DFT results

[HSE06 (relaxed in HSE06)] interstitial H in non-crystalline In-Sn oxide of metal ratio In:Sn = 9:1, avg. over sites (remark: a learned potential made the glass; probably too shallow; leaves out levels buried in the valence band, so may be too shallow): EKS − E_CBM for the occupied H level, q = -1 = -1.50 eV
[DFT-HSE06] sinoite (Si₂N₂O), Ni_Si center, charge -2, spin 1, about C1 symmetry, nucleus: Ni with 1 O at 1.88 Å and 3 N at 1.93 to 1.96 Å, part of the defect and with the most spin (remark: transition-metal guests' couplings missed their lab check; much of the isotropic part may be the PAW potential's error; the orbital term is left out, and may be large): principal component of A(⁶¹Ni) with the smallest absolute value = 30.7 MHz, intermediate-magnitude principal value of the ⁶¹Ni hyperfine tensor = 43.2 MHz, ⁶¹Ni principal hyperfine coupling constant (largest in magnitude) = 68.4 MHz, core spin-polarization part of the ⁶¹Ni Fermi contact interaction = 83.4 MHz